Calculated properties

HSE06@PBE gives GeHf$_{2}$O$_{6}$ (C2, monoclinic) (under biaxial strain of +3.6% in the (100) plane) a computed band gap of 5.9 eV. r2SCAN+rVV10 gives RuIrO4 (P-421m) (-3% biaxial strain in the (110) plane) a computed band gap of 0.0 eV.